Simulation summary

| formula | symmetry | system | method | result | measured |
|---|---|---|---|---|---|
| cubic Bi3Mg3Rh8Y2 | Pm-3m | - | DFT-r2SCAN | crystal density 10.08 g cm⁻³; atomisation energy per atom 4.44 eV atom⁻¹; N(E_F) 0.77 per eV per atom | - |
| ilmenite sodium bismuthate(V) | R-3 | - | DFT-r2SCAN | shear modulus 32 GPa; Young's modulus (Y) 82 GPa | - |
| Li2AgF6 | C2/m | - | DFT-r2SCAN | crystal density 4.10 g cm⁻³; signed distance to the hull of all other phases (positive above) 17 meV/atom; atomisation energy per atom 3.22 eV atom⁻¹ | - |
| orthorhombic CsCu5Se3 | Pmma | - | DFT-HSE06 | formation enthalpy -0.5 eV atom⁻¹ | - |
| tetragonal Mn3Si2 | I4/mmm | - | DFT-r2SCAN | mean atomic volume 14 Å^3/atom | - |
| monoclinic chromic oxide | P21/c | - | r2SCAN+U | formation enthalpy -2.2 eV atom⁻¹ | Cr2O3 (R-3c): formation enthalpy = -1139.7 kJ/mol (298 K) |
| monoclinic Br5CuHg2 | Cm | - | r2SCAN+rVV10 | total magnetic moment per atom 0.0 μB per atom | - |
| rhombohedral B2NiO6Ti | R-3 | - | DFT-PBE | mean atomic volume 9 Å^3/atom | - |
| rhombohedral F6FeSb | R-3 | - | r2SCAN+U | largest atomic magnetic moment 4.08 μ_B; magnetization 0.00 T; magnetic energy difference ΔE = E_other − E_FM (lowest-energy other order) -15 meV per magnetic atom | - |
| orthorhombic KNaO2Rb2 | Ibam | - | DFT-PBE | calculated band gap 1.6 eV | - |
| monoclinic HfSSe2 | P21/m | gap: HSE06, wavelength: 589, thickness: 500 | r2SCAN+rVV10 with independent particles and HSE06's gap | variation of the optical absorption onset with polarisation 0.44 eV; linear absorption coefficient at a wavelength of 589 nm 5.85 per μm; maximum theoretical power conversion efficiency (PCE) of a solar absorber layer 500 nm thick 19.1 %; independent-particle electronic dielectric constant 9.50 | - |
| orthorhombic BBeCo | Fdd2 | - | DFT-r2SCAN | mean atomic volume 7 Å^3/atom | - |